Calculated properties

crystal  space group  system  functional  remark  result
gold (Au)  Fm-3m  free-standing [110] nanowire (d = 1.52 nm), 30-atom repeat unit  RPBE on rescaled r2SCAN geometries  this method missed its lab check on elements' work functions  work function 4.95 eV
one Ga atom on a substrate-free 1T-TiS2 single layer with an isolated S vacancy in the upper atomic plane of S  -  binding site reached from above, in-plane periodic sheet, 47 atoms per cell excluding the adatom  r2SCAN+rVV10  -  E_vac − EF on the atom's side 5.31 eV
Ru(10-15) with an adsorbed PhEt layer  -  1.69 nm² cell, PhEt: ethylbenzene  rev-vdW-DF2  -  surface work function at 0.6 adsorbates/nm² 4.27 eV; mean atoms-in-molecules (Bader) net charge per adsorbate at 0.6 per square nanometre -0.32 e; surface work function at 1.2 adsorbates/nm² 3.91 eV; mean atoms-in-molecules (Bader) net charge per adsorbate at 1.2 per square nanometre -0.27 e; surface work function at 1.8 adsorbates/nm² 3.60 eV; mean atoms-in-molecules (Bader) net charge per adsorbate at 1.8 per square nanometre -0.40 e
disordered RuO2 layer on Ru(0001), with 3.8 OH per nm² (a model of ruthenium's native oxide)  -  inhibitor layer of (dimethylamino)trimethylsilane (bound by SiMe3(NMe2) + H* → SiC3H9* + C2H7N), 1.57 nm² cell, 0.6 molecules per nm²  r2SCAN+rVV10  one patch of a glass that a learned potential made  work function 5.33 eV
molybdenum (Mo)  Im-3m  suspended (111)-oriented film, 0.18 nm in thickness,, 2 monolayers  r2SCAN meta-GGA  this method missed its lab check on elements' work functions; magnetic here, unlike the bulk, perhaps spuriously; counted from a Fermi level inside its gap  work function 4.48 eV
pseudomorphic V film on Os(0001)  -  θ = 3 ML  r2SCAN+rVV10  -  work function 4.36 eV; min. distance, first deposited layer to substrate osmium atoms 2.56 angstrom; mean Bader charge per first-layer atom 0.42 e; size of the outermost atomic layer's Hirshfeld spin moment, per atom 1.37 Bohr magnetons; top-layer εd relative to EF 0.69 eV
pseudomorphic Ru film on Os(0001)  -  θ = 3 ML  r2SCAN+rVV10  -  work function 5.05 eV; min. distance, first deposited layer to substrate osmium atoms 2.66 angstrom; mean Bader charge per first-layer atom 0.03 e; size of the outermost atomic layer's Hirshfeld spin moment, per atom 0.00 Bohr magnetons; top-layer εd relative to EF -1.55 eV
coherently strained Pt film on a WSe2 monolayer  -  θ = 2 ML  r2SCAN+rVV10  -  work function 5.46 eV; min. distance, first deposited layer to substrate selenium atoms 2.45 angstrom; mean Bader charge per first-layer atom 0.01 e; size of the outermost atomic layer's Hirshfeld spin moment, per atom 0.58 Bohr magnetons; top-layer εd relative to EF -1.77 eV
an adlayer of AlCl on Cu(111)  -  0.9 nm² cell  rev-vdW-DF2  the surface itself rearranges; at best metastable in rev-vdW-DF2  surface work function at 13.3 adsorbates/nm² 5.83 eV; mean atoms-in-molecules (Bader) net charge per adsorbate at 13.3 per square nanometre 0.70 e
lone Ir atom on free-standing graphene with a single C vacancy, strained by +6% biaxially  -  adsorbed state, 71-atom supercell of the sheet  r2SCAN+rVV10  -  E_vac − EF on the atom's side 4.54 eV
pseudomorphic Mo film on Ir(111)  -  θ = 3 ML  r2SCAN+rVV10  -  work function 5.23 eV; min. distance, first deposited layer to substrate iridium atoms 2.67 angstrom; mean Bader charge per first-layer atom 0.37 e; size of the outermost atomic layer's Hirshfeld spin moment, per atom 0.00 Bohr magnetons; top-layer εd relative to EF 0.01 eV
an adlayer of PF3 on Si-terminated Mo3Si(110)  -  1.35 nm² cell  rev-vdW-DF2  -  surface work function at 3.0 adsorbates/nm² 5.30 eV; mean atoms-in-molecules (Bader) net charge per adsorbate at 3.0 per square nanometre -0.17 e; surface work function at 3.7 adsorbates/nm² 5.36 eV; mean atoms-in-molecules (Bader) net charge per adsorbate at 3.7 per square nanometre -0.16 e; surface work function at 4.4 adsorbates/nm² 5.39 eV; mean atoms-in-molecules (Bader) net charge per adsorbate at 4.4 per square nanometre -0.16 e